1. β-Si3N4(0001) with respective NH2 and NH surface densities of 6.0 and 6.0 nm⁻², reaction N-SiH(NMe2)2* + N → N-Si(NMe2)2* + NH (hydrogen abstraction by a radical; following N-H* + SiH(NMe2)3 → N-SiH(NMe2)2* + HNMe2; the grafted Si is bonded to one NH of the surface), simulation cell of area 1.50 nm²: r2SCAN+rVV10 (remark: not checked against measurements) activation barrier (from the adsorbed state) 0.45 eV, transition-state energy (relative to the separated reactants) 0.32 eV, reverse barrier (from the adsorbed products) 0.13 eV, overall barrier (largest rise from any state to a later one, desorption included) 0.56 eV
2. Si(111) with one H bonded to every outermost Si atom, etch step (*Si)SiI3 + I(g) → *Si• + SiI4(g) (I• breaking the last Si-Si back bond; once the site has reacted with 2 HI), cell area 1.15 nm²: HSE06-D3(BJ)//r2SCAN+rVV10 with a ωB97M-V cluster correction (remark: r2SCAN+rVV10 missed its lab check on barriers; its electronic state is in doubt; other bonds change too; semilocal DFT tends to lower or remove radicals' barriers; the path was followed in a higher electronic state) activation barrier (from the adsorbed state) 1.46 eV, reverse barrier (from the adsorbed products) 2.77 eV
3. HfF4(100), ligand transfer F* + BCl3 → Cl* + BFCl2, which hands Cl to a top Hf atom (originally bonded to 6 F; already with 2 Cl in place of as many F), cell area 1.52 nm²: ωB97M-V//r2SCAN+rVV10 (remark: r2SCAN+rVV10 missed its lab check on barriers; other bonds change too) activation barrier (from the adsorbed state) 0.49 eV, transition-state energy (relative to the separated reactants) 0.16 eV, reverse barrier (from the adsorbed products) 0.78 eV, overall barrier (largest rise from any state to a later one, desorption included) 0.71 eV
4. bare InP(111)A(2×2) slab, reaction Ga(CH3)3(g) → Ga(CH3)2* + CH3* (dissociative adsorption; Ga(CH3)2 goes to the P atom and CH3 to the In atom) at two bonded surface atoms (bare In and bare P), surface supercell of 1.80 nm²: r2SCAN+rVV10 (remark: this method missed its lab check on barriers) activation barrier (from the adsorbed state) 0.15 eV, transition-state energy (relative to the separated reactants) -0.69 eV, reverse barrier 0.67 eV, overall barrier (largest rise from any state to a later one) 0.15 eV
5. pristine MgO(100) surface, ligand transfer O* + GeF4 → O-GeF3* + F*, which hands F to a top Mg atom (originally bonded to 5 O), cell area 1.41 nm²: rev-vdW-DF2//r2SCAN+rVV10 (remark: not checked against measurements; a lower path may exist; the saddle may be that of another motion) activation barrier (from the adsorbed state) 1.99 eV, transition-state energy (relative to the separated reactants) -0.02 eV, reverse barrier 0.03 eV
6. α-cristobalite SiO2(101) at 4.9 NH2/nm², etch step (*O)SiF3 + HCl(g) → *OH + SiClF3(g) (HCl breaking the last Si-O back bond; once the site has reacted with 2 HF), in-plane cell area of 1.63 nm²: rev-vdW-DF2//r2SCAN+rVV10 (remark: r2SCAN+rVV10 missed its lab check on barriers; a higher saddle may lie on the way; a proton is already shared or passed in the adsorbed state; the surface is metastable, as it has a lower form) activation barrier (from the adsorbed state) 1.73 eV
7. fluorinated m-HfO2(-111) with 18.3 F/nm², etch step *HfF4 + HF(g) → *HfF4-F + H (on 1 O) (HF splitting its H-F bond), initial Hf site coordination: 3 O at 1.96/1.98/2.22 Å + 4 F at 2.01/2.05/2.14/2.34 Å, A_cell = 1.31 nm²: ωB97M-V//r2SCAN+rVV10 (remark: not checked against measurements; the surface is metastable, as it has a lower form) activation barrier (from the adsorbed state) 1.33 eV, transition-state energy (relative to the separated reactants) 0.60 eV, reverse barrier (from the adsorbed state) 0.39 eV
8. otherwise H-covered Ge(110), reaction Si(SiH3)4(g) → Si(SiH3)3* + SiH3* (dissociative adsorption) at two bonded surface atoms (bare Ge and bare Ge), 1.36 nm² cell: RPBE//r2SCAN+rVV10 (remark: r2SCAN+rVV10 missed its lab check on barriers) activation barrier (from the adsorbed state) 1.28 eV, transition-state energy (relative to the separated reactants) 1.71 eV, reverse barrier 1.70 eV, overall barrier (largest rise from any state to a later one) 1.71 eV
9. pristine GaAs(110) surface, reaction SiH3(NiPr2) → SiH3* + NiPr2* (dissociative adsorption), surface supercell of 1.35 nm²: RPBE//r2SCAN+rVV10 (remark: r2SCAN+rVV10 missed its lab check on barriers; a higher saddle may lie on the way) activation barrier (from the adsorbed state) 2.06 eV, transition-state energy (relative to the separated reactants) 2.16 eV, reverse barrier 1.09 eV, overall barrier (largest rise from any state to a later one) 2.16 eV
10. Si0.5Ge0.5(100)-(2×1), with one Cl on each dimer atom, etch step (*Si)GeCl3 + Cl(g) → *Si• + GeCl4(g) (Cl• breaking the last Ge-Si back bond, from the Ge side; once the site has reacted with 2 Cl2), at a site where one Ge atom starts bonded to Cl at 2.17, Cl at 2.17, Cl at 2.17, Si at 2.52 Å, 1.22 nm² cell: r2SCAN+rVV10 (remark: this method missed its lab check on barriers; includes the strain of a crowded layer; one random arrangement of the alloy; semilocal DFT tends to lower or remove radicals' barriers) activation barrier (from the adsorbed state) 0.39 eV, overall barrier (largest rise from any state to a later one, desorption included) 0.39 eV
11. fluorinated (010)-oriented beta-phase Ga2O3, fluorine areal density 11.6×10¹⁴ cm⁻², ligand transfer F* + B(NMe2)3 → NMe2* + BF(NMe2)2, which hands NMe2 to a top Ga atom (originally bonded to 3 F and 2 O), cell area 1.37 nm²: RPBE//r2SCAN+rVV10 (remark: r2SCAN+rVV10 missed its lab check on barriers; a lower path may exist; the surface is metastable, as it has a lower form) activation barrier (from the adsorbed state) 0.78 eV, transition-state energy (relative to the separated reactants) 1.44 eV, reverse barrier (from the adsorbed products) 1.54 eV
12. F-terminated bixbyite In2O3(111) (10.1 F nm⁻²), etch step HCl(g) → Cl (on 1 In) + H (on 1 O) (HCl splitting its H-Cl bond, starting over In and O), cell area 1.78 nm²: r2SCAN+rVV10 (remark: not checked against measurements; no saddle was found; the barrier from the intact adsorbed state is unknown; the surface has many forms, and lower ones may exist) activation barrier (from the start of the path) 0.00 eV
13. otherwise H-saturated 4H-SiC(0001), reaction H(g) + NH2* → NH* + H2(g) (abstraction by a radical) at a surface Si atom, neighbouring Si atom carrying H, lateral cell area 0.98 nm²: r2SCAN+rVV10 (remark: this method missed its lab check on barriers) activation barrier (from the adsorbed state) 0.60 eV, transition-state energy (relative to the separated reactants) 0.51 eV, reverse barrier (from the adsorbed products) 0.26 eV, overall barrier (largest rise from any state to a later one, desorption included) 0.60 eV
14. W(110) with 5.3×10¹⁴ Cl/cm² on its terrace, etch step *WOCl2 + *Cl → WOCl3(g) (the W is an adatom, and takes Cl from the terrace), cell area 1.13 nm²: rev-vdW-DF2//r2SCAN+rVV10 (remark: not checked against measurements; a higher saddle may lie on the way; the saddle may be that of another motion) activation barrier 0.37 eV, reverse barrier (from the adsorbed products) 0.38 eV
15. SnF4(001), ligand transfer F* + TiCl4 → Cl* + TiFCl3, which hands Cl to a top Sn atom (originally bonded to 6 F; already with 2 Cl in place of as many F), cell area 1.65 nm²: r2SCAN+rVV10 (remark: this method missed its lab check on barriers; a higher saddle may lie on the way; a lower path may exist) activation barrier (from the adsorbed state) 0.89 eV, transition-state energy (relative to the separated reactants) 0.46 eV, reverse barrier (from the adsorbed products) 0.59 eV, overall barrier (largest rise from any state to a later one, desorption included) 0.89 eV
16. HfSiO4 (amorphous), reaction Hf-O + H2S → Hf-SH + H-O of one molecule with one Hf-O bond, representative scissile bond of 2.02 Å, attacked Hf center 6-fold coordinated by O, departing O 3-fold by Hf, angled 113° and 147° from that bond: r2SCAN on r2SCAN+rVV10 geometries (remark: barely checked against measurements; a learned potential made the glass; other bonds change too; probably about 0.2 eV too low, to judge by coupled cluster on molecules; the search is unsure in glasses with a metal; includes the molecule's move from another atom, where it may react more easily; the attacked bond doesn't fully break) activation barrier (from the molecule's lowest state beside the bond) 0.91 eV
17. GaSb(110) clean surface, reaction Te(C2H5)2(g) → TeC2H5* + C2H5* (dissociative adsorption; TeC2H5 goes to the Sb atom and C2H5 to the Ga atom) at two bonded surface atoms (bare Ga and bare Sb), surface supercell of 1.58 nm²: r2SCAN+rVV10 (remark: this method missed its lab check on barriers) activation barrier (from the adsorbed state) 1.65 eV, transition-state energy (relative to the separated reactants) 0.28 eV, reverse barrier 0.98 eV
18. LiF(100), ligand transfer F* + HI → I* + HF, which hands I to a top Li atom (originally bonded to 5 F), cell area 1.18 nm²: RPBE//r2SCAN+rVV10 (remark: r2SCAN+rVV10 missed its lab check on barriers; no saddle was found; the ligand ends on another atom) activation barrier (from the adsorbed state) 0.57 eV
19. Cl-covered Ge(001)-2×1, reaction P(SiH3)3(g) + Cl* → P(SiH3)2* + SiH3Cl(g) (exchange with a surface group; the two bonds swap partners) at a surface Sn atom next to Ge, surface supercell of 2.56 nm²: r2SCAN+rVV10 (remark: not checked against measurements) activation barrier (from the adsorbed state) 0.75 eV, transition-state energy (relative to the separated reactants) 0.20 eV, reverse barrier (from the adsorbed products) 0.73 eV, overall barrier (largest rise from any state to a later one, desorption included) 0.75 eV
20. ScF3(100) at its fivefold site, ligand transfer F* + GeCl4 → Cl* + GeFCl3, which hands Cl to a top Sc atom (originally bonded to 5 F), 1.62 nm² cell: RPBE//r2SCAN+rVV10 (remark: r2SCAN+rVV10 missed its lab check on barriers) activation barrier (from the adsorbed state) 0.05 eV, transition-state energy (relative to the separated reactants) 0.93 eV, reverse barrier (from the adsorbed products) 0.25 eV, overall barrier (largest rise from any state to a later one, desorption included) 0.93 eV
21. amorphous Ta2O5 with 4.7 OH/nm², reaction O-H* + O-HfCl3* → (O)2HfCl2* + HCl (later ligand exchange; following O-H* + HfCl4 → O-HfCl3* + HCl; the grafted Hf is bonded to two O and one OH of the surface), surface supercell of 1.27 nm²: r2SCAN+rVV10 (remark: this method missed its lab check on barriers; may be largely strain; one patch of a glass that a learned potential made) activation barrier 0.98 eV, reverse barrier (from an intermediate) 0.21 eV, overall barrier (largest rise from any state to a later one, desorption included) 1.15 eV
22. amorphous Zn2SiO4, reaction Zn-O + H2 → Zn-H + H-O of one molecule with one Zn-O bond, at one 3.4 Å bond picked for a low transition state, with the attacked Zn bonded to 3 O, and the leaving O to 1 Si and 1 Zn at angles of 107° and 120° to the bond: r2SCAN on r2SCAN+rVV10 geometries (remark: barely checked against measurements; a learned potential made the glass; other bonds change too; probably about 0.2 eV too low, to judge by coupled cluster on molecules; the search is unsure in glasses with a metal; reducing the cations instead may be far more favourable; the attacked bond doesn't fully break) activation barrier (from the molecule's lowest state beside the bond) 0.09 eV
23. (001)-oriented tetragonal SrTiO3 with a clean TiO2-terminated surface, etch step *TiCl + HCl(g) → *TiCl-Cl + H (on 1 O) (HCl splitting its H-Cl bond; once the site has reacted with 1 HCl), cell area 1.21 nm²: ωB97M-V//r2SCAN+rVV10 (remark: not checked against measurements; a higher saddle may lie on the way; the saddle covers only a later part of the step; the saddle may be that of another motion) activation barrier (from the adsorbed state) 0.32 eV, transition-state energy (relative to the separated reactants) -0.44 eV
24. bare Co(0001), reaction Me* + H* → CH4 (ligand's removal by adsorbed hydrogen; following CH4 → Me* + H*), 0.84 nm² cell: RPBE//r2SCAN+rVV10 (remark: not checked against measurements; a higher saddle may lie on the way) activation barrier 1.01 eV, reverse barrier (from the adsorbed products) 1.42 eV